Simulation summary

Within HSE06 (partly with r²SCAN force constants) + T-matrix and Boltzmann transport, a hydrogen dopant on a nitrogen site in zinc blende BN (defects of charge +2 at 1 × 10²⁰ cm⁻³, no scattering by free electrons or holes) (remark: the same calculation in r2SCAN missed its lab check on dopants that give free carriers; from a small supercell, whose images affect the defect strongly; rough, as a distortion around the defect is nearly unstable) is found to have a lattice thermal conductivity at 300 K with defect scattering from the mass difference only of 790 W/m-K. the elementary step C2H5* → C2H4* + H* at the Al/Sc-terminated (111) surface of Al3Sc was studied in harmonic transition-state theory on rev-vdW-DF2 (remark: this method missed its lab check on barriers), where its log10 of the forward rate constant in s⁻¹ at 200 °C equals 6.4, its log10 of the forward rate constant in s⁻¹ at 300 °C equals 7.7, its log10 of the forward rate constant in s⁻¹ at 400 °C equals 8.7 and its log₁₀(k_−1/s⁻¹), reverse step, per site with θ = 1 for each reacting adsorbate, T = 300 °C equals 6.8. A (001) slab of HfO2 (space group No. 14) (baddeleyite structure, axes a < b < c, β = 100°, 15.6 Å slab, cut between atomic planes 0.21 Å apart, with O outermost on both sides, reconstructed in a cell of 5.11 × 10.36 Å, on one of the slab's two faces, for the O atom 0.34 Å below the outermost atom) was studied in r²SCAN, where its QTAIM atomic charge equals -1.26 e and its shortest oxygen-hafnium distance equals 1.942 Å. Within unimolecular rate theory on CCSD(T)//PBE0-D3(BJ), gaseous TaI5 (partial pressure 10 Pa in 100 Pa of N2) (remark: the same calculation in ωB97M-V missed its lab check on main-group rates) is found to have a log10 of the upper limit to the total single-step unimolecular decomposition rate in s⁻¹ at 100 °C of -8.3, a log10 of the upper limit to the total single-step unimolecular decomposition rate in s⁻¹ at 200 °C of -3.3, a log10 of the upper limit to the total single-step unimolecular decomposition rate in s⁻¹ at 300 °C of -0.3, a log10 of the upper limit to the total single-step unimolecular decomposition rate in s⁻¹ at 400 °C of 1.5 and a temperature at which the upper bound on the total single-step unimolecular decomposition rate constant reaches 0.01 s⁻¹ of 235 °C. gaseous Rh(CO)⁻ (singlet, anion of: carbonylrhodium) was studied in ωB97X-D3(BJ), where its zero-point energy correction equals 0.204 eV. Within PBE0-D3(BJ), the gas-phase reaction Zn(NCO)2 → Zn(NCO) + NCO (remark: not checked against measurements) is found to have a BDE at 298 K of 419.0 kJ/mol and a ΔS of reaction at T = 298 K and p = 1 bar of 162 J/(mol K). V dopant on the Si lattice site at the Shockley partial with 90° between its line and Burgers vector in Si (space group No. 227) (Burgers vector 1/6⟨112⟩, line along ⟨110⟩, glide plane (111), core structure: glide set, with the double-period reconstruction, one defect per 15.4 Å of line) was studied in HSE06 on r²SCAN geometries (remark: the same calculation in r2SCAN missed its lab check), where its defect–dislocation binding energy at E_F = E_V + 0.09 eV, positive for attraction equals 1.06 eV and its defect–dislocation binding energy at E_F = E_V + 0.97 eV, positive for attraction equals 0.99 eV. the gas-phase dissociative ionization e⁻ + WO(NH2) → W(NH2) + O⁺ + 2 e⁻ was studied in r²SCAN-D4//ωB97X-D3(BJ) (remark: not checked against measurements; a ground state's spin is unsure), where its thermodynamic threshold energy at 0 K equals 21.56 eV. AlMe3 adsorbed on fluorinated rutile GeO2(110), with 5.6 terminal F and 5.6 bridging F per nm² (coverage 0.93 per nm², reacted: split into AlCH3 (on F and O) and C2H6 (unbound), 2 Al-C bonds opened and 1 C-C bond formed) was studied in rev-vdW-DF2//r²SCAN+rVV10 (remark: not checked against measurements; electrons probably enter the slab's conduction band, so it's sensitive to the cell and method; depends on the slab's thickness), where its reactive adsorption energy (against half a free Al2Me6 molecule) equals -2.58 eV. Within r²SCAN+rVV10, N on S's site beside a vacancy of S across the layer in free-standing monolayer 2H-MoS2 is found to have a stable charge state at midgap Fermi level of 0.00 e. Within ωB97M-V/SMD//B3LYP-D4, the sixth transition state in the aqueous cleavage of the Si-N bond of Si(NHSiH3)3-NH2 (a cluster model of silicon nitride) by water (helped by H3PO4) (3 further explicit waters, etchant at 1 mol/L, associative path; at this point: Si-N breaks) is found to have a Wiberg index of the scissile Si–N bond to the leaving group of 0.14, a net atomic charge of the silicon centre from intrinsic atomic orbitals of 1.76 e and an IAO atomic charge on the departing N atom of -0.82 e. Within HSE06 on r²SCAN geometries, an O atom (bonded to 1 In, 1 Ga and 1 Zn; 2.05 Å from the defect) at interstitial H (charge +1; as a hydroxyl; nearest metals Ga at 2.4 Å, In at 2.7 Å, Ga at 2.8 Å, Zn at 2.9 Å and In at 3.5 Å) in amorphous InGaZnO4 of low density (5.53 g/cm³) (remark: such values missed their lab check; a learned potential made the glass; the sign means little, as η is near 1) is found to have a ¹⁷O QCC (C_Q) of -4.24 MHz. Within GGA-PBEsol, the band of the umbrella of CH3 bonded to Si (one mode per cell) at the reacting site after the step SiH3CH3(g) → SiH2CH3* + H* (at two bonded surface atoms (bare Ge and bare Ge)) on otherwise H-covered Ge(110) (1.4 nm² cell) (remark: not checked against measurements; the product may have lower forms) is found to have an IR band intensity per simulation cell (electric field along the surface normal) of 3.6 km/mol. The jump of one solute Rh atom into a neighboring Al vacancy in Al (space group Fm-3m) (2.83 Å jump with fractional vector 0, 0.5, 0.5) was studied in PBEsol + a wind-force scattering model (remark: the same calculation in r2SCAN missed its lab check), where its electron-wind coefficient K = Z*_wind ρ for current along the jump (negative for a push along the electron flow) equals -523 μΩ-cm. Within r²SCAN-D4//ωB97X-D3(BJ), the gas-phase dissociative ionization e⁻ + HfCl2(NEtMe) → HfCl2⁺ + NEtMe + 2 e⁻ (remark: not checked against measurements) is found to have a thermodynamic threshold energy at 0 K of 11.47 eV. Within r²SCAN with semicore states, an In atom (bonded to 6 O at 2.09 to 2.41 Å) in amorphous In2O3 (defect-free, quenched sample 1) (remark: such values missed their lab check, which had only other elements; a learned potential made the glass) is found to have a C_Q(¹¹⁵In) of 280 MHz.